First-principles data

Task: estimate the DFT (PBE) result for orthorhombic FeMnNi (Fmm2) ([100] axis strained uniaxially by +1%).
Answer: V/N 11.1 Å³/atom

Q: What does r2SCAN meta-GGA give for monoclinic InZnSiN3 (Cc) ((001) plane strained biaxially by +2.4%)?
A: The first-shell In bond distance (max.) is 2.209 Å and the lattice strain perpendicular to the (001) planes is -1.556 %.

Task: estimate the DFT (PBE) result for orthorhombic Mn2CoNi (Pmmm) ((010) plane strained biaxially by +2.4%).
Answer: computed energy band gap 0.00 eV

Q: What does optB88-vdW give for rhombohedral Zn7S4Se3 (R3m) ((0001) plane strained biaxially by +2.4%)?
A: The strain energy is 9.769 meV atom⁻¹ and the average in-plane stress (tensile positive) is 2.886 GPa.

Q: What does DFT (PBE) give for hexagonal GeAl2SiO6 (P-6m2) (under 3 GPa)?
A: The density of states N(E) averaged over approximately E_F ± 0.2 eV is 0.171 states/eV per atom.

Task: estimate the DFT (PBEsol) result for tetragonal Co4NiSi10 (I4/mmm).
Answer: ΔE_f -0.58 eV/atom

Q: What does HSE06@PBE give for CaIn2ZrO6 (R32) (on the lattice of PbIn2ZrO6)?
A: The computed energy band gap is 3.89 eV.

Task: estimate the revPBE+D3(BJ) result for a nanosheet of PbZnTe2.
Answer: computed energy band gap 1.51 eV

Task: estimate the PET-OMat-S (machine-learned potential) result for Co2NiSn6 (P-3m1).
Answer: ΔE_f -0.11 eV/atom

Q: What does PET-OMAD-S (machine-learned potential) give for orthorhombic RbLiTa2O6 (Pmm2) ([100] axis strained uniaxially by -1%)?
A: The V/N is 12.7 Å³/atom.

Q: What does DFT (PBE) give for monoclinic Ga7AlN8 (Cm) ([010] axis strained uniaxially by -0.5%)?
A: The lattice constant a is 10.45 Å, the cell parameter along the b axis is 6.381 Å, the c is 5.563 Å, the calculated density is 5.616 g/cm^3, the mean nearest-neighbour distance is 1.944 Å and the shortest bond length from N to its first coordination sphere is 1.906 Å.

Q: What does DFT (PBEsol) give for cubic Fe5Co3 (Im-3m) ((111) plane strained biaxially by +1.5%)?
A: The V/N is 11.2 Å³/atom.

Task: estimate the r²SCAN+D3(BJ) result for tetragonal ZnMg3O4 (P4mm).
Answer: electron effective mass m* 0.34 mₑ

Q: What does r2SCAN meta-GGA give for tetragonal BaSrRu2O6 (P4/mmm) (remark: doubtful: it includes the strain energy of another functional's geometry)?
A: The ΔE_f is -2.04 eV/atom.

Q: What does PBE0@PBE give for orthorhombic HfSnO4 (Cmmm) (under 5 GPa)?
A: The computed energy band gap is 5.12 eV.

Task: estimate the DFT (PBEsol) result for monoclinic Pd4GeSi3 (Pm) ((001) plane strained biaxially by +1.2%).
Answer: density of states N(E) averaged over approximately E_F ± 0.2 eV 0.235 states/eV per atom, strain energy 2.858 meV atom⁻¹ and average in-plane stress (tensile positive) 2.577 GPa